Calculated properties

trigonal Ge2S2SeTe in P3m1, no. 156
functional: LDA
remark: doubtful: it includes the strain energy of another functional's geometry
heat of formation: -0.25 eV atom⁻¹

orthorhombic WTaSi4 in Cmmm, no. 65
functional: r²SCAN
V/N: 13.9 Å3/atom

orthorhombic HfSn2SiO8 in Cmm2, no. 35
functional: HSEsol
calculated E_gap: 3.68 eV

monoclinic Co2GeSi in P2_1, no. 4
functional: mBJ
calculated E_gap: 0.00 eV

monoclinic GeSiN2O in Cm, no. 8, under biaxial strain of -1.5% in the (001) plane
functional: r²SCAN
lowest Γ-point phonon frequency excluding acoustic modes (imaginary reported as negative): 218.8 cm^-1

rhombohedral Co2OS in R3m, no. 160
functional: PET-OMat-S (machine-learned potential)
remark: doubtful: it relaxed to a cell whose proportions differ from the given one's by over 8%
elastic stiffness constant C44: 57.05 GPa
Poisson's ratio (Hill): 0.327
isotropic aggregate V_P: 5.694 km s⁻¹
speed of sound (shear waves, polycrystal): 2.886 km s⁻¹
elastic Debye temperature θ_D: 412.7 K

hexagonal PdYCd in P-62m, no. 189
functional: SevenNet-0 (machine-learned potential)
compression modulus: 77 GPa

A15 Nb3Sn in Pm-3n, at 9 GPa
functional: r²SCAN
calculated E_gap: 0.00 eV
measured: Nb3Sn (A15, Pm-3n) at ambient pressure: band gap 0 eV (a metal, no gap)

hexagonal SbNbSe2Te2 in P-6m2, no. 187
functional: PBE+D3(BJ)
density of electronic states g(E) within roughly 0.2 eV on either side of the Fermi level: 0.674 states/eV per atom

orthorhombic Sc4YN5 in Immm, no. 71, under +1.5% shear between [100] and [010]
functional: PET-OMAD-S (machine-learned potential)
E_strain: 1.263 meV per atom
shearing stress: 2.265 GPa

rhombohedral silver gallium telluride in R-3m, no. 166
functional: RPBE
density of electronic states g(E) within roughly 0.2 eV on either side of the Fermi level: 0.501 states/eV per atom
average Fermi velocity: 7.016 10⁵ m/s

monoclinic AlIn4As5 in Cm, no. 8, -3% [010] uniaxial strain
functional: GGA-PBEsol
E_strain: 6.215 meV per atom
uniaxial stress σ (positive in tension): -2.466 GPa